DFT results

PBEsol ΔSCF on r²SCAN+rVV10 geometries predicts that a surface Pt atom (bonded to 9 Pt, and to Cl of the adsorbate; level with the adsorbate-free surface's top heavy atom; one of 4 alike) beside the adsorbed product of the step WCl5 → WCl4* + Cl* on clean (111) surface of platinum (coverage 0.94 per nm²) (remark: its lab check passed, but had no case like this; the program warned about the relaxation's electronic state; the product may have lower forms) has a Pt 4f7/2 BE (vs. EF, one-point calibration to experiment) of 70.93 eV and a Pt 4f7/2 relative binding energy (substrate line set to zero) of -0.14 eV.